Calculated properties

compound & space group & system & theory & remark & result \\
\hline
ZrSiO4 & I41/amd & La on Zr's site, net spin 1 μB at charge 0 and 0 μB at charge -1 & HISS & - & ΔQ (0/-1) 3.21 amu^½ Å; peak atomic displacement for the 0/-1 charge-state pair 0.40 Å \\
cubic yttrium oxide & Ia3̄, No. 206 & Sn(Y) defect, 6-fold O-coordinated Y site, mean distance 2.28 Å, total magnetic moment 0 μB for q = +1 and 1 μB for q = 0 & HISS & one charge is never the lowest (negative U) & ΔQ (+1/0) 2.07 amu^½ Å; peak atomic displacement for the +1/0 charge-state pair 0.18 Å \\
gallium nitride (GaN) & - & V(Ga)–Ca(Ga) complex, total magnetic moment 2 μB for q = +2 and 1 μB for q = +1 & HSE06 & the same atoms are lower as another defect & ΔQ (+2/+1) 2.21 amu^½ Å; peak atomic displacement for the +2/+1 charge-state pair 0.22 Å \\
rutile TiO2 & P42/mnm & Cr on Ti's site, net spin 2 μB at charge 0 and 3 μB at charge -1 & HSE06 & depends on the cell's size & ΔQ (0/-1) 3.80 amu^½ Å; peak atomic displacement for the 0/-1 charge-state pair 0.18 Å \\
alpha-alumina & R3̄c, No. 167 & Cu(Al) defect, total magnetic moment 1 μB for q = -1 and 0 μB for q = -2 & HISS & - & ΔQ (-1/-2) 3.77 amu^½ Å; peak atomic displacement for the -1/-2 charge-state pair 0.43 Å \\
3C-silicon carbide & - & Pt(Si) defect, total magnetic moment 1 μB for q = +1 and 2 μB for q = 0 & HSE06 & the spin is unsure & ΔQ (+1/0) 0.75 amu^½ Å; peak atomic displacement for the +1/0 charge-state pair 0.06 Å \\
beta-gallium oxide & - & V(Ga)–F(O) complex, Ga site: 4-fold O coordination, mean distance 1.84 Å, O site: 3-fold Ga coordination, mean distance 1.91 Å, net moment 2 μB (q = 0) and 1 μB (q = -1) & HSE06 & - & ΔQ (0/-1) 2.60 amu^½ Å; peak atomic displacement for the 0/-1 charge-state pair 0.23 Å \\
HZO (HfZrO₄) & Pc, No. 7 & Sb(Hf) defect, net spin moment: 1 μB for charge -2, 0 μB for charge -3, metastable defect configuration for charge -2 & HSE06 & one charge is never the lowest (negative U); the same atoms are lower as another defect & ΔQ (-2/-3) 4.71 amu^½ Å; peak atomic displacement for the -2/-3 charge-state pair 0.39 Å \\